Computed values

Task: estimate the PBE result for orthorhombic ordered Hf0.25Ti0.75O2 in C222.
Answer: calculated Eg^dir 2.380 eV

Task: estimate the HSE03 result for monoclinic ordered Sc0.75Al0.25N in Pm (on the lattice of In3AlN4).
Answer: calculated Eg^dir 3.975 eV

Q: What does HSE06@PBE give for CH in P-3m1 (+3% shear strain between [11-20] and [1-100])?
A: The calculated Eg^dir is 4.722 eV.

Q: What does HSE06@PBE give for orthorhombic ordered Sn0.5Si0.5O2 in Cmmm?
A: The calculated Eg^dir is 4.055 eV.

Task: estimate the HSE03 result for an atomically thin sheet of Hf1 S2 Se2 Sn1.
Answer: calculated Eg^dir 0.800 eV

Q: What does PBEsol give for cubic Ba2 O6 Pb1 Zr1 in Fm-3m (-2% biaxial strain in the (001) plane)?
A: The calculated Eg^dir is 2.330 eV.

Task: estimate the r2SCAN result for monoclinic ordered In0.125Ga0.75Al0.125N in Pm (-1% biaxial strain in the (010) plane).
Answer: calculated Eg^dir 2.058 eV

Q: What does r2SCAN give for trigonal Al3 Ga2 N6 Sc1 in P3m1?
A: The calculated Eg^dir is 3.397 eV.